[HSEsol] orthorhombic GaAl₂P₂Sb (Imm2), using the GaAl₂P₂As cell parameters: calculated lowest direct bandgap = 1.375 eV
[r²SCAN+D3(BJ)-ATM] cubic Ba₂GaNbO₆ (Fm-3m), +3% equibiaxial strain in (111), other strain components zero: static k value = 81.8
[PBEsol] trigonal CsKNaP (P-3m1) (remark: doubtful: it relaxed to a cell whose proportions differ from the given one's by over 8%): calculated lowest direct bandgap = 0.468 eV
[r²SCAN] wurtzite InP (P63mc), -0.8% biaxial strain in the (11-20) plane: energy relative to the unstrained structure = 1.349 meV per atom, ⟨σ_∥⟩ (tension positive) = -1.041 GPa
[PBEsol] rhombohedral NaZr₂BiTe₂ (R-3m), pressurized to 1.5 GPa: DOS near E_F (about ±0.2 eV) = 0.411 states/eV per atom
[HSE06] rhombohedral ScIn₂AlN₄ (R-3m), pressurized to 4 GPa: calculated lowest direct bandgap = 3.076 eV
[SCAN+rVV10] monoclinic Ge₂P₃N (P2₁) (remark: doubtful: it includes the strain energy of another functional's geometry): formation energy = 0.17 eV/atom
[HSE06] RuSn2 (I4/mcm), -2% biaxial strain in the (110) plane: calculated bandgap = 0.00 eV
[PBE0-1/3] trigonal Al₆As₅Sb (P3m1), +3% equibiaxial strain in (0001), other strain components zero: calculated lowest direct bandgap = 2.482 eV
[HISS] ε-Cu3Sn (Pmmn), -3.6% biaxial strain in the (010) plane (remark: without LO-TO splitting): highest-frequency Γ mode without LO–TO splitting = 232 cm^-1
[LDA] cubic C (Fd-3m), under uniaxial strain of -2.4% in the [111] direction: lowest q = 0 optical phonon frequency ν_opt (minus sign if imaginary) = 1327 cm^-1, mean clamped-ion dielectric constant = 5.748, direction-averaged n(0) = 2.397, birefringence (n_e − n_o) = -0.050 [measured: unstrained C (diamond, Fd-3m): electronic permittivity 5.66 (square of optical refractive index), refractive index 2.417 (visible light); unstrained C (graphite, P63/mmc): size of the birefringence 0.5 (single crystal)]
[HSE06] monoclinic TiAu₄Ag (C2/m), using the HfAu₄Ag cell parameters: DOS near E_F (about ±0.2 eV) = 0.485 states/eV per atom
[HISS] monoclinic Cd₃HgS₃Te (Pc): electron band mass = 0.14 m_0
[r²SCAN] Nb6Mo4CoRu (I4/mmm): net magnetization = 0.14 μ_B/atom
[HSE06] B2 MnPd, +2.4% biaxial strain parallel to (001) (remark: not the ground state): lowest q = 0 optical phonon frequency ν_opt (minus sign if imaginary) = 184.0 cm^-1
[HSE12s] monoclinic GaAl₂N₂P (Cm): volume = 13.5 Å³/atom